Simulation summary

According to r2SCAN meta-GGA, K4CuSb3 (P-1) has a cell volume per atom of 36.7 Å3/atom.

At the r2SCAN+rVV10 level, BaCr2Te4 (P-1) shows an E$_{f}$ of -0.89 eV atom⁻¹.

According to r2SCAN meta-GGA, the (100) surface plane of Nb$_{2}$V$_{4}$InSn (No. 59) has a surface energy γ of 1.83 J m⁻².

According to r2SCAN+rVV10, Cr$_{2}$CuAs$_{2}$ (No. 11) (remark: the magnetic order is undecided) has a largest atomic magnetic moment of 3.18 μB, a saturation magnetic polarisation J$_{s}$ of 0.23 T, a magnitude of the spin polarisation P at the Fermi energy of 28 % and a FM stabilisation energy against the most favourable competing order of -9 meV per magnetic atom.